Simulation summary

| Compound | Symmetry | Case | Functional | Ionization potential [eV] |
|---|---|---|---|---|
| CdSnSb₂ | - | film with its surfaces parallel to the (110) planes, about 14 Å thick, with Bi for the outermost Sb | GGA-PBEsol | 4.39 |
| Mg₂Ga₂S₂Se₃ | P3̄m1 | freestanding sheet, 1 layer | rVV10 | 4.97 |
| NaSrBi | P-62m | (10-10) surface, 21.6 Å film | HSE | 3.17 |
| NbOBr₂ | C2 | freestanding sheet, 2 layers | HSE06+D3 | 6.38 |
| KGaPo2 | I4/mcm | (101) surface, 11.0 Å film | WC | 4.29 |
| TlHBr₂ | - | film with its surfaces parallel to the (100) planes, about 7 Å thick (on the ordered crystal's own axes) | HISS+SOC | 6.81 |
| Ca₂AsH | P4/nmm | (100)-oriented surface, 8.7 Å film | r²SCAN | 3.05 |
| Cu₂ZrS₃ | - | freestanding sheet | GAM | 5.35 |
| Rb₂LiRhBr₆ | P3̄m1 | (112̄0)-oriented surface, 14.5 Å film | GGA-PBEsol | 5.62 |
| BeZnS₂ | I4̄2d | (110)-oriented surface, 5.4 Å film | GGA-PBEsol | 6.35 |
| K₂CaSn₂S₄ | C2/m | (010)-oriented surface, 8.1 Å film | GGA-PBEsol | 4.49 |
| K₃LaBr₆ | R3̄ | (112̄0)-oriented surface, 12.4 Å film | HSE | 6.93 |